Calculated properties

Task: estimate the WC result for O3-type NaCoO2 ([1-100] axis strained uniaxially by +3%).
Answer: electron effective mass m* 1.12 m_e

Task: estimate the r2SCAN result for W3TeO12 [Pmm2] (remark: doubtful).
Answer: electron effective mass m* 0.57 m_e

Q: What does PBE give for ordered LiTa0.5Nb0.5O3 [P4/m]?
A: The electron effective mass m* is 0.46 m_e.

Q: What does GLLB-SC give for an isolated sheet of SnSb2Te4 (in-plane strain: +0.75%, biaxial)?
A: The electron effective mass m* is 0.11 m_e.